First-principles data

Compound; System; Method; Remark; Ground-state q_Bader(O) [e]; net Bader charge of the core-ionized oxygen atom, core-hole charge included [e]; Bader electron gain ΔN of the adsorbate in response to core ionization (overestimates the transferred charge)
(101) face of alpha-cristobalite SiO2 carrying 4.9 hydroxyls per square nanometre as single silanols; "O atom (in C2H6GaO3; bonded to O and C) of the adsorbed product of the step O-GaMe2* + O3 → O-GaMe(CH2-OOOH)* (earlier: GaMe3 binds at O-H and loses Me as CH4), 0.61 nm⁻² coverage"; r²SCAN on r²SCAN+rVV10 geometries; the product may have lower forms; -0.53; -0.29; 0.12